Calculated properties

- Li<sub>2</sub>HCl (11-20) (R-3m), film 15.0 angstroms in thickness: r²SCAN electron affinity 1.43 eV